Calculated properties

formula	symmetry	method	result
TlInSe2	#227	r2SCAN+rVV10	minimum optical vibrational frequency 37 cm-1; frequency of the highest optical mode at the Γ point (LO–TO splitting included) 179 cm-1
Ba2BN2Cl	R-3m	r2SCAN+rVV10	minimum optical vibrational frequency 41 cm-1; frequency of the highest optical mode at the Γ point (LO–TO splitting included) 1792 cm-1; total hyperbolic bandwidth 225 cm-1
zeta-V2O5	#12	r2SCAN+rVV10	minimum optical vibrational frequency 80 cm-1; frequency of the highest optical mode at the Γ point (LO–TO splitting included) 1131 cm-1
BaCaMg4Bi4	#10	r2SCAN+rVV10	minimum optical vibrational frequency 50 cm-1; frequency of the highest optical mode at the Γ point (LO–TO splitting included) 257 cm-1; frequency of Ca vibrating in phase with its periodic images 129 cm-1
RbAl3Te5	Cm	r2SCAN+rVV10	minimum optical vibrational frequency 37 cm-1; frequency of the highest optical mode at the Γ point (LO–TO splitting included) 380 cm-1; frequency of Rb vibrating in phase with its periodic images 50 cm-1
ordered PbBr0.5Cl1.5	#11	r2SCAN+rVV10	minimum optical vibrational frequency 27 cm-1; highest vibrational frequency 224 cm-1
PbCdS2	R-3m	DFT (r2SCAN)	minimum optical vibrational frequency 61 cm-1; lowest polar phonon frequency 61 cm-1; negative-permittivity bandwidth in the 30–330 cm⁻¹ range 126 cm-1
CaB2O4	#5	r2SCAN+rVV10	minimum optical vibrational frequency 144 cm-1; frequency of the highest optical mode at the Γ point (LO–TO splitting included) 1611 cm-1; total hyperbolic bandwidth 688 cm-1
SnS2	#58	r2SCAN+rVV10	minimum optical vibrational frequency 36 cm-1; frequency of the highest optical mode at the Γ point (LO–TO splitting included) 365 cm-1
MoO2Cl2	Cc	r2SCAN+D4	minimum optical vibrational frequency 55 cm-1; frequency of the highest optical mode at the Γ point (LO–TO splitting included) 978 cm-1; total hyperbolic bandwidth 260 cm-1
Rb2AgVSe4	#70	r2SCAN+rVV10	minimum optical vibrational frequency 14 cm-1; frequency of the highest optical mode at the Γ point (LO–TO splitting included) 371 cm-1; frequency of Rb vibrating in phase with its periodic images 75 cm-1
α-GeS	-	r2SCAN+rVV10	minimum optical vibrational frequency 44 cm-1; frequency of the highest optical mode at the Γ point (LO–TO splitting included) 338 cm-1